Calculated properties

CuRu3 [P4/mmm], lattice parameters set to CuAl3 values | PBEsol | basal-plane resistivity scaling figure of merit (ρ_0λ) 4.332 10⁻¹⁶ Ω m² | product of resistivity and electron mean free path along the c direction 9.818 10⁻¹⁶ Ω m²
niobium monocarbide [P63/mmc] | r2SCAN | basal-plane resistivity scaling figure of merit (ρ_0λ) 18.04 10⁻¹⁶ Ω m² | product of resistivity and electron mean free path along the c direction 5.282 10⁻¹⁶ Ω m² | ν_VRH 0.309 | speed of sound (longitudinal, polycrystalline) 7.917 km/s | polycrystalline transverse sound velocity 4.162 km/s | Debye temperature (elastic) 619.0 K [experiment: NbC (NaCl type, Fm-3m): Debye temperature 761 K (calorimetric); NbC (fcc, Fm-3m): Poisson's ratio 0.21]
rubidium [Im-3m], +0.8% (111) biaxial strain | PBEsol | basal-plane resistivity scaling figure of merit (ρ_0λ) 25.00 10⁻¹⁶ Ω m² | product of resistivity and electron mean free path along the c direction 25.17 10⁻¹⁶ Ω m² | strain energy 0.184 meV atom⁻¹ | mean biaxial stress (tension positive) 0.045 GPa
InAuAgSb [P3m1] | PBEsol | basal-plane resistivity scaling figure of merit (ρ_0λ) 11.50 10⁻¹⁶ Ω m² | product of resistivity and electron mean free path along the c direction 16.38 10⁻¹⁶ Ω m²